Calculated properties

Task: estimate the LDA result for Al<sub>3</sub>P<sub>2</sub>Sb (I-4m2).
Answer: frequency of the lowest Γ-point optical mode (negative values denote imaginary frequencies) 83.35 cm⁻¹

Q: What does r²SCAN give for GaAl<sub>3</sub>As<sub>4</sub> (P-43m) (-1.5% biaxial strain in the (001) plane)?
A: The frequency of the lowest Γ-point optical mode (negative values denote imaginary frequencies) is 84.02 cm⁻¹, the directionally averaged lattice thermal conductivity κ<sub>L</sub> at room temperature is 50.62 W m-1 K-1, the κ<sub>ph</sub>(300 K) perpendicular to the c axis is 49.45 W m-1 K-1, the c-axis lattice thermal conductivity at room temperature is 52.94 W m-1 K-1 and the isotopically pure lattice thermal conductivity κ<sub>pure</sub> at room temperature, averaged over x, y and z is 51.36 W m-1 K-1.